First-principles data

formula	system	theory	remark	result
near-interfacial V_O defect with one F atom added, a-ZrO2 on a-Al2O3	at a depth of 0.1 Å in amorphous Al2O3 from interface 1	TASK	one site in one model; one charge is only metastable; the glass itself may hold the carrier; the defect moves or rebonds away from this site; includes a wider rearrangement of the stack; the same calculation in HSE06 missed its lab check	Fermi level above the amorphous ZrO2 VBM at which charge states +2 and +1 have equal formation energy 0.02 eV
near-interfacial V_O defect with one N atom added, a-ZrO2 on a-SiO2	at a depth of 0.3 Å in amorphous ZrO2 from interface 1	HISS	one site in one model; the defect moves or rebonds away from this site; includes a wider rearrangement of the stack; the same calculation in HSE06 missed its lab check	Fermi level above the amorphous ZrO2 VBM at which charge states +3 and +1 have equal formation energy 1.85 eV